Compound	Space group	Case	Method	Result
IrAgK2Cl6	R-3	iridium-193 Mössbauer spectra	r²SCAN+rVV10	Ir Mössbauer shift δ (w.r.t. Ir metal) -2.12 mm/s
Cr5O12	Pbcn	-	r²SCAN+U	electron effective mass along c 4.5 mₑ; electron effective mass along b 14 mₑ